First-principles data

* near-interface oxygen vacancy in a-SiO2/a-InGaZnO4, structural model 2, 5.5 Å into the amorphous InGaZnO4 from interface 2, at a site bonded to 3 Ga + 1 In: HSE06 (remark: one site in one model; one charge is only metastable; the glass itself may hold the carrier; not converged with the cell's size; this method missed its lab check; includes rebonding) vertical trap level ET − EV(a-InGaZnO4) for charge +1 → 0 3.36 eV, ionic relaxation energy in charge state 0 after a vertical transition from charge state +1 0.58 eV, vertical trap level ET − EV(a-InGaZnO4) for charge 0 → +1 1.83 eV, ionic relaxation energy in charge state +1 after a vertical transition from charge state 0 0.95 eV, total mass-weighted displacement, +1/0 5.1 amu^½ Å